Compound & Space group & Case & Method & Remark & Magnetization M [Bohr magnetons per atom] & measured \\
\hline
TiBiFe2O6 & C2/m & - & PBEsol & not the ground state & 0.4 & - \\
trigonal Ti₂YLaO₆ & #164 & - & r2SCAN & - & 0.0 & - \\
orthorhombic Ga₂Fe₃InO₉ & #63 & - & PBE+U & - & 0.0 & - \\
Heusler MnCo₂Ti & #225 & +3.6% shear strain between [110] and [001] & rSCAN & doubtful & 1.3 & - \\
WReSe4 & P-6m2 & at 3 GPa & PBE+D3(BJ) & - & 0.0 & - \\
orthorhombic Al₄ZnNiMn₂ & #47 & - & r2SCAN & - & 0.7 & - \\
monoclinic Ni₂OTe & #11 & - & LAK & - & 0.1 & - \\
orthorhombic Ag₃Co₃Fe₂ & #47 & - & PBE & - & 1.3 & - \\
trigonal ReMo₂S₆ & #156 & - & PBE+D3(BJ) & - & 0.1 & - \\
cubic BeFe₂V & #225 & - & PBE & - & 0.2 & - \\
hcp cobalt & #194 & at 15 GPa & r2SCAN & - & 1.7 & Co (P63/mmc) at ambient pressure: saturation moment per atom = 1.7 μB (0 K) \\
tetragonal Cu₂SrB₂O₆ & #140 & - & PBE & not the ground state & 0.0 & - \\